First-principles data

Calculations on MoPt2 (Immm) (+3% shear strain between [001] and [010]) with DFT (PBE) yield a N(E) within ~0.2 eV of EF of 0.596 states/eV per atom and a Fermi velocity averaged over the Fermi surface of 5.421 10⁵ m/s.
Calculations on PbSi3C3Sn (P3m1) with DFT (PBE) yield a N(E) within ~0.2 eV of EF of 0.214 states/eV per atom.
Calculations on the hafnium zirconium carbide HfZr₂C₃ (I4/mmm) with DFT (PBE) yield a N(E) within ~0.2 eV of EF of 0.143 states/eV per atom, a direction-averaged Drude plasma frequency of 2.972 eV, an ab-plane unscreened plasma frequency of 2.956 eV, a c-axis unscreened plasma energy of 3.003 eV, a bulk resistivity × MFP, directional mean of 34.47 10⁻¹⁶ Ω m² and a basal-plane resistivity scaling figure of merit (ρ0λ) of 34.69 10⁻¹⁶ Ω m².
Calculations on the zirconium tantalum titanium silicide ZrTa₂TiSi₄ (Pmmm) (under an applied pressure of 4.5 GPa) with revPBE yield a N(E) within ~0.2 eV of EF of 0.468 states/eV per atom.